Simulation summary

formula & symmetry & functional & result & expt. \\
\hline
BaNbO2N & Pma2 & a calculation of effective masses (r²SCAN on HSE06's structure, without spin-orbit coupling) & minimum eigenvalue of the hole effective-mass tensor 0.19 m_e; effective hole mass mh* along the direction of largest mass 17.7 m_e; splitting between the top two valence bands at the VBM 1.17 eV; minimum CB to CB+1 separation ΔE_min around the CBM 0.16 eV; minimum splitting between the top two valence bands near the VBM 1.03 eV; larger of mean me* and mean mh* at the r²SCAN level 0.47 m_e & - \\
LiCdO & R-3m & a calculation of effective masses (r²SCAN on HSE06's structure, without spin-orbit coupling) & minimum eigenvalue of the hole effective-mass tensor 0.31 m_e; effective hole mass mh* along the direction of largest mass 41.29 m_e; splitting between the top two valence bands at the VBM 1.43 eV; minimum CB to CB+1 separation ΔE_min around the CBM 2.27 eV; minimum splitting between the top two valence bands near the VBM 1.24 eV; energy of the lowest opposite-spin conduction state above the conduction band minimum 0.00 eV & - \\
SrZnSn2O6 & R3 & a calculation of effective masses (r²SCAN on HSE06's structure, without spin-orbit coupling) & minimum eigenvalue of the hole effective-mass tensor 3.65 m_e; splitting between the top two valence bands at the VBM 0.02 eV; minimum CB to CB+1 separation ΔE_min around the CBM 3.61 eV; minimum splitting between the top two valence bands near the VBM 0.00 eV & - \\
LiBeAs & Pnma & a calculation of effective masses (r²SCAN on HSE06's structure, without spin-orbit coupling) & minimum eigenvalue of the hole effective-mass tensor 0.30 m_e; effective hole mass mh* along the direction of largest mass 1.91 m_e; splitting between the top two valence bands at the VBM 0.06 eV; minimum CB to CB+1 separation ΔE_min around the CBM 0.00 eV; minimum splitting between the top two valence bands near the VBM 0.00 eV; larger of mean me* and mean mh* at the r²SCAN level 0.58 m_e & - \\
thortveitite-type Mg2As2O7 & - & a calculation of effective masses (r²SCAN on HSE06's structure, without spin-orbit coupling) & minimum eigenvalue of the hole effective-mass tensor 1.18 m_e; effective hole mass mh* along the direction of largest mass 4.56 m_e; splitting between the top two valence bands at the VBM 0.39 eV; minimum CB to CB+1 separation ΔE_min around the CBM 3.43 eV; minimum splitting between the top two valence bands near the VBM 0.10 eV & - \\
3R-CuScO2 & - & a calculation of effective masses (r²SCAN on HSE06's structure, without spin-orbit coupling) & minimum eigenvalue of the hole effective-mass tensor 1.73 m_e; effective hole mass mh* along the direction of largest mass 6.03 m_e; splitting between the top two valence bands at the VBM 0.65 eV; minimum CB to CB+1 separation ΔE_min around the CBM 1.38 eV; minimum splitting between the top two valence bands near the VBM 0.55 eV & - \\
CuGe2P3 & Cmc2_1 & a calculation of effective masses (r²SCAN on HSE06+D3's structure, without spin-orbit coupling) & minimum eigenvalue of the hole effective-mass tensor 0.27 m_e; effective hole mass mh* along the direction of largest mass 1.03 m_e; splitting between the top two valence bands at the VBM 0.07 eV; minimum CB to CB+1 separation ΔE_min around the CBM 0.00 eV; minimum splitting between the top two valence bands near the VBM 0.04 eV; larger of mean me* and mean mh* at the r²SCAN level 0.50 m_e & CuGe2P3 (F-43m): hole mass 0.56 m_e (optical effective mass, p-type, Hall and infrared reflectivity) \\
spinel ZnAl2Se4 & - & a calculation of effective masses (r²SCAN on HSE06's structure, without spin-orbit coupling) & minimum eigenvalue of the hole effective-mass tensor 0.56 m_e; effective hole mass mh* along the direction of largest mass 0.56 m_e; splitting between the top two valence bands at the VBM 0.60 eV; minimum CB to CB+1 separation ΔE_min around the CBM 0.01 eV; minimum splitting between the top two valence bands near the VBM 0.00 eV; larger of mean me* and mean mh* at the r²SCAN level 0.56 m_e & - \\
Sr2AlSbO6 & P4/mmm & a calculation of effective masses (r²SCAN on HSE06's structure, without spin-orbit coupling) & minimum eigenvalue of the hole effective-mass tensor 0.93 m_e; splitting between the top two valence bands at the VBM 0.63 eV; minimum CB to CB+1 separation ΔE_min around the CBM 3.68 eV; minimum splitting between the top two valence bands near the VBM 0.56 eV & - \\
YSeI & Pmmn & a calculation of effective masses (r²SCAN on HSE06+D3's structure, without spin-orbit coupling) & minimum eigenvalue of the hole effective-mass tensor 0.66 m_e; effective hole mass mh* along the direction of largest mass 1.06 m_e; splitting between the top two valence bands at the VBM 0.65 eV; minimum CB to CB+1 separation ΔE_min around the CBM 0.00 eV; minimum splitting between the top two valence bands near the VBM 0.00 eV & - \\
CaCdGe2O6 & R3 & a calculation of effective masses (r²SCAN on HSE06's structure, without spin-orbit coupling) & minimum eigenvalue of the hole effective-mass tensor 1.72 m_e; effective hole mass mh* along the direction of largest mass 7.04 m_e; splitting between the top two valence bands at the VBM 0.28 eV; smallest r²SCAN direct gap between the first and second conduction bands near the band edge 3.87 eV; minimum splitting between the top two valence bands near the VBM 0.04 eV & - \\
K2NiF4-type Sr2SnO4 & I4/mmm & a calculation of effective masses (r²SCAN on HSE06's structure, without spin-orbit coupling) & minimum eigenvalue of the hole effective-mass tensor 0.95 m_e; effective hole mass mh* along the direction of largest mass 2.52 m_e; splitting between the top two valence bands at the VBM 0.41 eV; minimum CB to CB+1 separation ΔE_min around the CBM 1.71 eV; minimum splitting between the top two valence bands near the VBM 0.26 eV & - \\
NaGe2N3 & Cmc2_1 & a calculation of effective masses (r²SCAN on HSE06's structure, without spin-orbit coupling) & minimum eigenvalue of the hole effective-mass tensor 1.73 m_e; effective hole mass mh* along the direction of largest mass 6.05 m_e; splitting between the top two valence bands at the VBM 0.06 eV; minimum CB to CB+1 separation ΔE_min around the CBM 1.81 eV; minimum splitting between the top two valence bands near the VBM 0.00 eV & - \\
Cu2ZrSeS2 & Pmma & DFT (r2SCAN) & minimum eigenvalue of the hole effective-mass tensor 0.22 m_e; effective hole mass mh* along the direction of largest mass 1.76 m_e; hole density-of-states effective mass 0.61 m_e; splitting between the top two valence bands at the VBM 0.18 eV; minimum splitting between the top two valence bands near the VBM 0.10 eV; energy separation between the VBM and the opposite-spin valence band edge 0.00 eV & - \\
zircon ThGeO4 & - & a calculation of effective masses (r²SCAN on HSE06's structure, without spin-orbit coupling) & minimum eigenvalue of the hole effective-mass tensor 0.74 m_e; effective hole mass mh* along the direction of largest mass 18.53 m_e; splitting between the top two valence bands at the VBM 0.00 eV; minimum CB to CB+1 separation ΔE_min around the CBM 1.17 eV; minimum splitting between the top two valence bands near the VBM 0.00 eV & - \\
SiAsH & P2_1/m & a calculation of effective masses (r²SCAN on HSE06+D3's structure, without spin-orbit coupling) & minimum eigenvalue of the hole effective-mass tensor 0.20 m_e; effective hole mass mh* along the direction of largest mass 11.49 m_e; splitting between the top two valence bands at the VBM 0.72 eV; minimum CB to CB+1 separation ΔE_min around the CBM 0.21 eV; minimum splitting between the top two valence bands near the VBM 0.58 eV & - \\
ordered W0.5Mo0.5O3 & Pm & r²SCAN+D4 & minimum eigenvalue of the hole effective-mass tensor 1.01 m_e; splitting between the top two valence bands at the VBM 0.02 eV; average in-plane electron effective mass 0.61 m_e & - \\
GaSiS & R-3m & a calculation of effective masses (r²SCAN on HSE06's structure, without spin-orbit coupling) & minimum eigenvalue of the hole effective-mass tensor 0.32 m_e; splitting between the top two valence bands at the VBM 0.00 eV; minimum CB to CB+1 separation ΔE_min around the CBM 0.94 eV; minimum splitting between the top two valence bands near the VBM 0.00 eV & - \\
Sr2ZnP2 & Pmmn & a calculation of effective masses (r²SCAN on HSE06's structure, without spin-orbit coupling) & minimum eigenvalue of the hole effective-mass tensor 0.15 m_e; effective hole mass mh* along the direction of largest mass 2.78 m_e; splitting between the top two valence bands at the VBM 0.42 eV; minimum CB to CB+1 separation ΔE_min around the CBM 0.67 eV; minimum splitting between the top two valence bands near the VBM 0.29 eV; larger of mean me* and mean mh* at the r²SCAN level 0.39 m_e & - \\
NaMgSb & P4/nmm & a calculation of effective masses (r²SCAN on HSE06's structure, without spin-orbit coupling) & minimum eigenvalue of the hole effective-mass tensor 0.36 m_e; effective hole mass mh* along the direction of largest mass 1.80 m_e; splitting between the top two valence bands at the VBM 0.36 eV; minimum CB to CB+1 separation ΔE_min around the CBM 0.00 eV; minimum splitting between the top two valence bands near the VBM 0.00 eV; larger of mean me* and mean mh* at the r²SCAN level 0.49 m_e & - \\
NaSi2N3 & Cmc21 & a calculation of effective masses (r²SCAN on HSE06's structure, without spin-orbit coupling) & minimum eigenvalue of the hole effective-mass tensor 0.90 m_e; effective hole mass mh* along the direction of largest mass 4.03 m_e; splitting between the top two valence bands at the VBM 0.61 eV; minimum CB to CB+1 separation ΔE_min around the CBM 0.57 eV; minimum splitting between the top two valence bands near the VBM 0.21 eV & - \\
HfSe2 & R-3m & a calculation of effective masses (r²SCAN on HSE06+D3's structure, without spin-orbit coupling) & minimum eigenvalue of the hole effective-mass tensor 0.41 m_e; effective hole mass mh* along the direction of largest mass 0.51 m_e; splitting between the top two valence bands at the VBM 0.00 eV; minimum CB to CB+1 separation ΔE_min around the CBM 2.92 eV; minimum splitting between the top two valence bands near the VBM 0.00 eV & - \\
TlOCl & Pmmn & a calculation of effective masses (r²SCAN on HSE06+D3's structure, without spin-orbit coupling) & minimum eigenvalue of the hole effective-mass tensor 0.96 m_e; effective hole mass mh* along the direction of largest mass 18.71 m_e; splitting between the top two valence bands at the VBM 0.00 eV; minimum CB to CB+1 separation ΔE_min around the CBM 2.42 eV; minimum splitting between the top two valence bands near the VBM 0.00 eV & - \\
GaAsO4 & I-4 & a calculation of effective masses (r²SCAN on HSE06's structure, without spin-orbit coupling) & minimum eigenvalue of the hole effective-mass tensor 8.85 m_e; effective hole mass mh* along the direction of largest mass 10.01 m_e; splitting between the top two valence bands at the VBM 0.24 eV; smallest r²SCAN direct gap between the first and second conduction bands near the band edge 4.45 eV; minimum splitting between the top two valence bands near the VBM 0.00 eV & - \\
Pb2InNbO6 & Imm2 & a calculation of effective masses (r²SCAN on HSE06's structure, without spin-orbit coupling) & minimum eigenvalue of the hole effective-mass tensor 0.48 m_e; effective hole mass mh* along the direction of largest mass 1.45 m_e; splitting between the top two valence bands at the VBM 0.41 eV; minimum CB to CB+1 separation ΔE_min around the CBM 0.60 eV; minimum splitting between the top two valence bands near the VBM 0.28 eV & - \\
CdZnGe2O6 & C2/c & a calculation of effective masses (r²SCAN on HSE06's structure, without spin-orbit coupling) & minimum eigenvalue of the hole effective-mass tensor 2.45 m_e; effective hole mass mh* along the direction of largest mass 7.78 m_e; splitting between the top two valence bands at the VBM 0.15 eV; minimum CB to CB+1 separation ΔE_min around the CBM 3.18 eV; minimum splitting between the top two valence bands near the VBM 0.00 eV; energy of the lowest opposite-spin conduction state above the conduction band minimum 0.00 eV & - \\
ScI3 & R-3 & a calculation of effective masses (r²SCAN on HSE06+D3's structure, without spin-orbit coupling) & minimum eigenvalue of the hole effective-mass tensor 0.48 m_e; effective hole mass mh* along the direction of largest mass 1.61 m_e; splitting between the top two valence bands at the VBM 0.05 eV; minimum CB to CB+1 separation ΔE_min around the CBM 0.01 eV; minimum splitting between the top two valence bands near the VBM 0.00 eV; larger of mean me* and mean mh* at the r²SCAN level 2.17 m_e & - \\
CaB2C4 & Amm2 & a calculation of effective masses (r²SCAN on HSE06's structure, without spin-orbit coupling) & minimum eigenvalue of the hole effective-mass tensor 0.19 m_e; effective hole mass mh* along the direction of largest mass 0.99 m_e; splitting between the top two valence bands at the VBM 0.06 eV; minimum CB to CB+1 separation ΔE_min around the CBM 1.65 eV; minimum splitting between the top two valence bands near the VBM 0.00 eV; larger of mean me* and mean mh* at the r²SCAN level 0.31 m_e & - \\
ZrSnS4 & P2/m & a calculation of effective masses (r²SCAN on HSE06+D3's structure, without spin-orbit coupling) & minimum eigenvalue of the hole effective-mass tensor 0.27 m_e; effective hole mass mh* along the direction of largest mass 3.19 m_e; splitting between the top two valence bands at the VBM 0.36 eV; minimum CB to CB+1 separation ΔE_min around the CBM 1.85 eV; minimum splitting between the top two valence bands near the VBM 0.27 eV; energy of the lowest opposite-spin conduction state above the conduction band minimum 0.00 eV & - \\
NbNS & Pmmn & r²SCAN+D4 & minimum eigenvalue of the hole effective-mass tensor 0.14 m_e; effective hole mass mh* along the direction of largest mass 2.18 m_e; splitting between the top two valence bands at the VBM 0.35 eV; avg. intralayer hole eff. mass 0.17 m_e & - \\
CdSb2O6 & P-31m & a calculation of effective masses (r²SCAN on HSE06's structure, without spin-orbit coupling) & minimum eigenvalue of the hole effective-mass tensor 2.01 m_e; effective hole mass mh* along the direction of largest mass 13.94 m_e; splitting between the top two valence bands at the VBM 0.32 eV; smallest r²SCAN direct gap between the first and second conduction bands near the band edge 4.17 eV; minimum splitting between the top two valence bands near the VBM 0.03 eV & - \\
Ge2PoO6 & P-31m & a calculation of effective masses (r²SCAN on HSE06's structure, without spin-orbit coupling) & minimum eigenvalue of the hole effective-mass tensor 0.46 m_e; effective hole mass mh* along the direction of largest mass 0.73 m_e; splitting between the top two valence bands at the VBM 1.39 eV; minimum CB to CB+1 separation ΔE_min around the CBM 0.02 eV; minimum splitting between the top two valence bands near the VBM 1.12 eV & - \\